Simulation summary

PBEsol predicts that LiHfNO in Pmmn, No. 59 has a volume of 10 Å³/atom.

r2SCAN gives HfCr2N in Cmmm a volume of 12 Å³/atom.

PBEsol gives CuAg3V4O12 in Immm, No. 71 a volume of 10 Å³/atom.

revPBE0 gives GaAl4BAs6 in P3m1, No. 156 a volume of 22 Å³/atom.

PBEsol+D3 gives BaN6 (barium diazide) in P21/m, No. 11 a volume of 16 Å³/atom.

PBEsol gives Fe4Ni2AlGa in P-4m2 a volume of 11 Å³/atom.

PET-OMat-S (machine-learned potential) predicts that NbIrGa5 in P4/mmm, No. 123 (at a pressure of 5 GPa) has a volume of 16 Å³/atom.

HSE06 gives Al3Ga3S6TeSe2 in Cm, No. 8 (+1% biaxial strain parallel to (001)) a volume of 24 Å³/atom.

r2SCAN+D3(BJ) gives Hf4ZrTiS2Se10 in P1, No. 1 a volume of 24 Å³/atom.

MACE-MPA-0+D3(BJ) (machine-learned potential) gives InAlO3 in R3c a volume of 10 Å³/atom.

PBEsol predicts that Ca2BiInS5 in Cmc21, No. 36 has a volume of 23 Å³/atom.

r2SCAN predicts that CoPdSe3 in R3c has a volume of 18 Å³/atom.

rev-vdW-DF2 gives LiO2I in P42/ncm, No. 138 a volume of 14 Å³/atom.

SevenNet-0 (machine-learned potential) gives Ti2V6C4AsP3 in Cm, No. 8 a volume of 12 Å³/atom.

MACE-MPA-0 (machine-learned potential) gives LuCrRh6 in P4/mmm, No. 123 a volume of 15 Å³/atom.

PBEsol predicts that Rh4Co5 in I4/mmm has a volume of 12 Å³/atom.

HSE06 predicts that Ti3AlC2 (titanium aluminium carbide 312) in P63/mmc, No. 194 (-2% biaxial strain parallel to (11-20)) has a volume of 12 Å³/atom.

PBEsol gives CsErCdSe3 in Cmcm a volume of 30 Å³/atom.

PET-OMAD-S (machine-learned potential) gives Rh2Ir3Pt3 in C222, No. 21 a volume of 14 Å³/atom.

rev-vdW-DF2 predicts that Mo2PtSe6 in C2/m has a volume of 22 Å³/atom.

r2SCAN gives Ba2CuAgSb2 in P-6m2, No. 187 (uniaxial strain ∥ [11-20]: +1%) a volume of 31 Å³/atom.

PBEsol gives Mg2Ti2Ir2InAl in P-4m2, No. 115 (+0.5% biaxial strain parallel to (001)) a volume of 16 Å³/atom.

PBEsol gives CaIr2In2 in I4/mmm, No. 139 (I4/mmm starting geometry) a volume of 21 Å³/atom.

PET-OMat-S (machine-learned potential) predicts that Mg2ZnCoF8 in P-1, No. 2 has a volume of 12 Å³/atom.